Computed values

Calculations on the (110) surface of Bi12TiO20 [I23] (ending in half a plane of Bi over 3 O, from the bulk band edges) with r2SCAN meta-GGA yield a CBM depth below vacuum of 2.79 eV. Calculations on the (10-10) surface of CdS [P63mc] (ending in half a plane of Cd2S2 over CdS, from the bulk band edges) with r²SCAN+rVV10 yield a CBM depth below vacuum of 4.90 eV. As measured, CdS (wurtzite, P63mc) has an electron affinity of 4.73 eV. Calculations on a (101̄) slab of Sr₃Ge₂As₄ [No. 14] (Ge-terminated, with GeAs beneath, from the bulk band edges) with HSE06 hybrid DFT yield a CBM depth below vacuum of 2.81 eV. Calculations on a (101̄1) slab of AgVS₂O₈ [No. 148] (terminated by a half layer of VO₂, with O beneath, from the bulk band edges) with r²SCAN+U yield a CBM depth below vacuum of 5.32 eV. Calculations on a (010) slab of Rb₂S₃ (dirubidium trisulfide) [No. 36] (Rb-terminated, with Rb and 2 S beneath, from the bulk band edges) with r²SCAN+rVV10 yield a CBM depth below vacuum of 1.46 eV. Calculations on the (10-14) surface of ZnMn3O7 [R-3] (ending in O over O and Mn, from the bulk band edges) with HSE06 hybrid DFT yield a CBM depth below vacuum of 5.50 eV. Calculations on a (110) slab of SiO₂ (silicon(IV) oxide) [No. 9] (O-terminated, with SiO beneath, from the bulk band edges) with HSE06 hybrid DFT yield a CBM depth below vacuum of 3.34 eV. When SiO2 (phase not stated) is measured, the electron affinity is 0.9 eV. With r2SCAN meta-GGA, we obtain for a (0001) slab of Al₃GaO₆ [No. 148] (Al-terminated, with 3 O, Al and Al beneath, from the bulk band edges) a CBM depth below vacuum of 1.28 eV. With r2SCAN meta-GGA, we obtain for a (102) slab of MnBaPF [No. 129] (MnF-terminated, with Ba beneath, from the bulk band edges) a CBM depth below vacuum of 1.97 eV. With HSE06 hybrid DFT, we obtain for a (110) slab of Ba₃P₂ (tribarium diphosphide) [No. 206] (P-terminated, with 2 Ba beneath, from the bulk band edges) a CBM depth below vacuum of 1.66 eV. Calculations on a (110) slab of Co₃Rb₂S₄ [No. 72] (terminated by a half layer of Co, with 2 S and Rb beneath, from the bulk band edges) with r2SCAN meta-GGA yield a CBM depth below vacuum of 3.53 eV. With HSE06 hybrid DFT, we obtain for the (11-2) surface of C7H7LaN2O8 [P-1] (ending in H (out of H2O2) over HO (out of H2O), H (out of H2O), H, HO2 (out of H2O2) and H, from the bulk band edges) a CBM depth below vacuum of 3.15 eV. Calculations on a (0001) slab of IrSnCaO₆ [No. 163] (terminated by a half layer of Ca, with 3 O beneath, from the bulk band edges) with HSE06 hybrid DFT yield a CBM depth below vacuum of 4.06 eV. Calculations on a (101) slab of SnTiS₃ [No. 62] (Sn-terminated, with S and S beneath, from the bulk band edges) with r²SCAN+rVV10 yield a CBM depth below vacuum of 4.48 eV. Calculations on the (-111) surface of NdCuW2O8 [P-1] (ending in O over O and O, from the bulk band edges) with HSE06 hybrid DFT (remark: 4f levels left out) yield a CBM depth below vacuum of 3.57 eV. With HSE06 hybrid DFT, we obtain for a (111) slab of half-Heusler RuNbSb [No. 216] (Nb-terminated, with Ru beneath, from the bulk band edges) a CBM depth below vacuum of 2.95 eV.